Calculated properties

(100)-oriented tetragonal YFeB surface (P4/nmm, tetragonal), 3.5 Å thick layer; DFT (PBEsol); WF: 3.95 eV
(100)-oriented tetragonal MgRu<sub>2</sub>Ge<sub>2</sub> surface (I4/mmm, tetragonal), 6.3 Å thick layer; HSE06 hybrid DFT (remark: doubtful); WF: 4.48 eV
(110)-oriented L10 VRh surface, 15.3 Å thick layer; r2SCAN+rVV10; WF: 4.70 eV
(100)-oriented tetragonal SrPd<sub>2</sub>GaSi surface (P4/nmm, tetragonal), 8.6 Å thick layer; HSE03; WF: 3.54 eV
(11-20)-oriented hexagonal SrPdSb surface (P-6m2, hexagonal), 11.3 Å thick layer; r2SCAN meta-GGA; WF: 3.90 eV
(110)-oriented orthorhombic CaPtZn<sub>3</sub> surface (Cmcm, orthorhombic), 5.1 Å thick layer; HSE06 hybrid DFT; WF: 3.81 eV
(100)-oriented tetragonal BaAuZn<sub>2</sub>Si surface (I4mm, tetragonal), 6.6 Å thick layer; DFT (PBEsol); WF: 3.51 eV
trigonal Co<sub>2</sub>NiTe<sub>6</sub> (P-31m, trigonal), two-dimensional (2D) nanosheet, 2-layer-thick film; r2SCAN meta-GGA; WF: 4.88 eV
(110)-oriented cubic VWMoRu surface (F-43m, cubic), 6.5 Å thick layer; HSE06 hybrid DFT; WF: 4.80 eV
La4RhPd (P4/mcc), (101) surface, 7.1 Å film; HSEsol; WF: 2.81 eV
(100)-oriented tetragonal LaRhNiGa<sub>2</sub> surface (P4/nmm, tetragonal), 6.4 Å thick layer; DFT (PBEsol); WF: 3.82 eV
(110)-oriented orthorhombic Fe<sub>4</sub>PdNi<sub>5</sub> surface (Pmmm, orthorhombic), 4.1 Å thick layer; HSE06 hybrid DFT; WF: 4.56 eV
(10-11)-oriented rhombohedral La<sub>2</sub>Y<sub>3</sub> surface (R-3m, rhombohedral), 9.3 Å thick layer; HSE06 hybrid DFT; WF: 3.00 eV
WRh3 (P63/mmc), (10-10) surface, 14.1 Å film; DFT (PBEsol); WF: 4.95 eV
(001)-oriented monoclinic AuIn<sub>8</sub>Bi<sub>2</sub> surface (C2/m, monoclinic), 14.5 Å thick layer; HSE06 hybrid DFT; WF: 4.03 eV
GdPt2In (P63/mmc), (10-10) surface, 7.9 Å film; HSE06 hybrid DFT; WF: 3.81 eV